DFT results

| compound | system | functional | remark | onset of the O K-edge absorption (where the cross-section reaches 0.25 Mb) [eV] | centroid of the O K-edge absorption (over 528 to 548 eV) [eV] | peak energy of the O K-edge absorption (1st of 2 peaks) [eV] | peak energy of the O K-edge absorption (2nd of 2 peaks) [eV] |
|---|---|---|---|---|---|---|---|
| InGaZnO4 (amorphous, low density, 5.53 g/cm³) | O atom (neighbours Ga at 1.80 Å (which has 4 O), Zn at 1.87 Å (4 O), Zn at 1.97 Å (4 O)), non-defective cell, melt-quench realization 1, spectrum broadened by 1 eV, photon energies calibrated using the experimental ZnO peak | LAK with a full core hole on r2SCAN geometries | such values missed their lab check; a learned potential made the glass | 532.08 | 538.83 | 535.7 | 542.2 |